Computed values

compound  symmetry  case  method  remark  result  lab value
orthorhombic CoPtSi2  Pmc21, orthorhombic  -  DFT-PBEsol  -  mean atomic volume 13.1 Å³/atom  -
rhombohedral TlBiTe2 (11-20) surface  R-3m, rhombohedral  thickness t = 9.0 Å  DFT-PBEsol  -  average nearest-neighbour interatomic distance 3.011 angstrom; separation of the film's two opposite outermost atomic planes 6.868 angstrom; minimum atomic pair distance r_min 2.916 angstrom  -
rhombohedral Bi2Te3  R-3m, rhombohedral  2D form, layer count 1  DFT (LDA)  -  ionization potential 5.60 eV  Bi2Te3 (R-3m): ionisation energy = 5.3 eV (photoemission threshold)
Sn2SSe3  Cm  sheet, 3 layers  TPSS  -  hole eff. mass (directional harmonic avg.) 0.380 mₑ  -
orthorhombic Zr3C2N  Immm, orthorhombic  -  WC  doubtful: it includes the strain energy of another functional's geometry  energy relative to the composition-weighted average of ZrN and ZrC in their Fm-3m forms -44.18 meV per atom  -
tetragonal ordered TiTa0.5Nb0.5Ru2  P4/mmm, tetragonal  -  DFT-PBEsol  -  E_form -0.50 eV per atom  -
rhombohedral TiNbC2 (11-20) surface  R-3m, rhombohedral  thickness t = 9.3 Å  rSCAN  -  density of states within about 0.2 eV of the Fermi energy 0.340 states/eV per atom  -
YSc2InN4  I-4m2  (100) surface, 11.6 Å film  RPBE  -  ionization potential 3.29 eV  -
tetragonal Sr4NbSnTi2O12  I4/mmm, tetragonal  -  DFT (LDA)  doubtful  density of states within about 0.4 eV of the Fermi energy 0.179 states/eV per atom  -
α-Ga2O3  R-3c, rhombohedral  Zn-on-Ga substitution, 1 of 16 replaced  DFT-PBE  -  substitution energy 2.88 eV  -
orthorhombic Y2O3 (010) surface  Pccn, orthorhombic  thickness t = 6.1 Å  DFT-r2SCAN  -  calculated band-gap energy 3.21 eV  bulk Y2O3 (Ia-3): band gap = 5.5 eV
In2PSb  R3m  -  MACE-MPA-0 (machine-learned potential)  -  bulk modulus B0 48 GPa  -
tetragonal PbTiO3  P4mm, tetragonal  neutral missing Ti atom, 30-atom supercell  DFT-PBEsol  -  avg. 1NN radial relaxation around the defect (+ outward, − inward) 0.194 angstrom; maximum host-atom displacement 1.060 angstrom  -
monoclinic ordered GeS0.5Se0.5  P21/m, monoclinic  -  r2SCAN+rVV10  -  mean atomic volume 22.4 Å³/atom  -
ZnS  Imm2  neutral H interstitial, under +0.75% of biaxial strain in the (110) plane, 32-atom cell  DFT-PBEsol  -  total spin magnetic moment of the cell 0.926 μB; largest atomic spin magnetic moment 0.187 μB  -
O3-type NaRuO2 (11-20) surface  -  thickness t = 4.7 Å  DFT-PBE  -  specific surface energy 1.22 J/m²  -